DFT results

- Si(100)-2×1 with the dangling bond of every dimer atom saturated by one F, etch step (*Si)2(*SiF)SiF + H2O(g) → (*Si)2(*SiF)Si(OH) + HF(g) (H2O replacing F), 1.18 nm² surface cell: r²SCAN+rVV10 Si-O distance at the transition state (a bond that the reaction forms) 1.82 Å, F-H distance at the transition state (a bond that the reaction forms) 1.34 Å, O-H distance at the transition state (a bond that the reaction breaks) 1.08 Å, Si-F distance at the transition state (a bond that the reaction breaks) 2.09 Å, lower bound on the transition state's imaginary frequency 480 cm-1
- (0001) surface of β-Si3N4 terminated by OH (6.0 nm⁻²) and NH (6.0 nm⁻²), etch step (*N)2(*NH)Si(OH) + H2O(g) → (*N)2Si(OH)2···*NH2 (H2O adding across the Si-N back bond (to *NH)), 1.50 nm² surface cell: r²SCAN+rVV10 (remark: the surface is metastable, as it has a lower form) Si-O distance at the transition state (a bond that the reaction forms) 2.27 Å, N-H distance at the transition state (a bond that the reaction forms) 1.06 Å, O-H distance at the transition state (a bond that the reaction breaks) 1.52 Å, lower bound on the transition state's imaginary frequency 304 cm-1